Computed values

Calculations on the etch step (*Si)2GeCl2 + Cl(g) → (*Si)GeCl3 + *Si• (Cl• breaking the Ge-Si back bond, from the Ge side; once the site has reacted with 1 Cl2) on Si0.5Ge0.5(100)-(2×1), with one Cl on each dimer atom (at a site where one Ge atom starts bonded to Cl at 2.14, Cl at 2.24, Si at 2.37, Si at 2.46 Å, 1.22 nm² cell) with r2SCAN+rVV10 (remark: not checked against measurements; includes the strain of a crowded layer; one random arrangement of the alloy; without the halogen atom's spin-orbit coupling) yield an initial-state adsorption energy E<sub>ads</sub> (negative values indicate binding) of -0.29 eV.